PET-OMat-S (machine-learned potential) gives cubic titanium disulfide [Fd-3m, #227] (under +2.25% shear between [110] and [001]) a softest optical mode frequency at q = 0 (negative if unstable) of -79.00 cm⁻¹.
r²SCAN predicts that Ga4P3Sb [Amm2, #38] (with the lattice vectors of In4P3Sb) has a softest optical mode frequency at q = 0 (negative if unstable) of 67.19 cm⁻¹.
HSE06 predicts that Ga2Al2TeS3Se2 [P1, #1] has a softest optical mode frequency at q = 0 (negative if unstable) of 61.60 cm⁻¹.
r²SCAN predicts that HgZn3S2Te2 [P3m1, #156] has a softest optical mode frequency at q = 0 (negative if unstable) of 18.41 cm⁻¹.
PET-OMat-S (machine-learned potential) predicts that Cr3N [P-6m2, #187] (with the lattice vectors of Co3N) has a softest optical mode frequency at q = 0 (negative if unstable) of -144.2 cm⁻¹.
MACE-MPA-0 (machine-learned potential) gives YAuSi [P63mc, #186] a softest optical mode frequency at q = 0 (negative if unstable) of 65.09 cm⁻¹.
MACE-MPA-0 (machine-learned potential) gives Co3Cu2Ge [Cmmm, #65] a softest optical mode frequency at q = 0 (negative if unstable) of 102.7 cm⁻¹.
r²SCAN predicts that YCu2Al3 [P6/mmm, #191] has a softest optical mode frequency at q = 0 (negative if unstable) of 129.5 cm⁻¹.
HSE06 gives AlB3P2As2 [Cmm2] (on the lattice of AlB3P2Sb2) a softest optical mode frequency at q = 0 (negative if unstable) of 160.7 cm⁻¹.
GGA-PBEsol gives CdZn2S2Se [I-4m2] (at 2 GPa) a softest optical mode frequency at q = 0 (negative if unstable) of 56.24 cm⁻¹, a lattice thermal conductivity at 300 K, averaged over x, y and z of 11.54 W/m·K, a lattice thermal conductivity κ⊥ (normal to c) at 300 K of 12.64 W/m·K and a κl,avg (300 K, no isotope scattering) of 11.98 W/m·K.
r²SCAN predicts that MgHfIrTl [F-43m, #216] (with the lattice vectors of MgHfIrAl) has a softest optical mode frequency at q = 0 (negative if unstable) of 149.5 cm⁻¹, an ε∞ (isotropic average) of 17.48, a long-wavelength index of refraction (isotropic average) of 4.181 and a ne − no of 0.000.
PET-OMat-S (machine-learned potential) predicts that Cd2HgZn3Te6 [P3m1, #156] has a softest optical mode frequency at q = 0 (negative if unstable) of 18.32 cm⁻¹, a lattice thermal conductivity at 300 K, averaged over x, y and z of 1.867 W/m·K, a lattice thermal conductivity κ⊥ (normal to c) at 300 K of 2.108 W/m·K, a c-axis κ_lat at 300 K of 1.387 W/m·K and a κl,avg (300 K, no isotope scattering) of 1.890 W/m·K.
GGA-PBEsol gives AlGaSb2O8 [P2, #3] (+0.5% (001) biaxial strain) a softest optical mode frequency at q = 0 (negative if unstable) of 166.4 cm⁻¹, an ε∞ (isotropic average) of 4.475 and a long-wavelength index of refraction (isotropic average) of 2.115.
GGA-PBEsol predicts that Rb2CdCl4 [I4/mmm] has a softest optical mode frequency at q = 0 (negative if unstable) of 30.15 cm⁻¹, an ε∞ (isotropic average) of 2.873, a long-wavelength index of refraction (isotropic average) of 1.695 and a ne − no of -0.034.
GGA-PBEsol predicts that Hf5CN4 [I4/m, #87] (at a pressure of 6 GPa) has a softest optical mode frequency at q = 0 (negative if unstable) of 129.8 cm⁻¹.
HSE06 predicts that orthorhombic lanthanum gallate (under +4.5% shear between [001] and [010]) has a softest optical mode frequency at q = 0 (negative if unstable) of 74.06 cm⁻¹.
EAM (force field) gives PtAg3 [Pm-3m, #221] (+2% (111) biaxial strain) a softest optical mode frequency at q = 0 (negative if unstable) of 90.78 cm⁻¹.
r2SCAN+D3(BJ) predicts that Hf2Sn3S4Se6 [P3m1, #156] has a softest optical mode frequency at q = 0 (negative if unstable) of 11.99 cm⁻¹.
PET-OMAD-S (machine-learned potential) predicts that Mg6Si2N [Fm-3m, #225] has a softest optical mode frequency at q = 0 (negative if unstable) of 36.88 cm⁻¹.
PET-OMat-S+D3(BJ) (machine-learned potential) predicts that Zn7Se5Te2 [R3m] has a softest optical mode frequency at q = 0 (negative if unstable) of 23.94 cm⁻¹, a lattice thermal conductivity at 300 K, averaged over x, y and z of 8.986 W/m·K, a lattice thermal conductivity κ⊥ (normal to c) at 300 K of 9.507 W/m·K, a c-axis κ_lat at 300 K of 7.943 W/m·K and a κl,avg (300 K, no isotope scattering) of 9.361 W/m·K.
r²SCAN predicts that In3P2Sb [I-4m2, #119] (at a pressure of 1 GPa) has a softest optical mode frequency at q = 0 (negative if unstable) of 45.02 cm⁻¹, a lattice thermal conductivity at 300 K, averaged over x, y and z of 15.53 W/m·K, a lattice thermal conductivity κ⊥ (normal to c) at 300 K of 17.89 W/m·K and a κl,avg (300 K, no isotope scattering) of 15.61 W/m·K.
GGA-PBEsol predicts that Lu2CN2O2 [P63/mmc, #194] (with the lattice vectors of Y2CN2O2) has a softest optical mode frequency at q = 0 (negative if unstable) of 26.00 cm⁻¹, an ε∞ (isotropic average) of 4.160, a long-wavelength index of refraction (isotropic average) of 2.040 and a ne − no of 0.340.
GGA-PBEsol predicts that MnCo3 [Pm-3m, #221] has a softest optical mode frequency at q = 0 (negative if unstable) of 232.1 cm⁻¹.
WC predicts that Mg2C3 [C2/m] has a softest optical mode frequency at q = 0 (negative if unstable) of 226.3 cm⁻¹.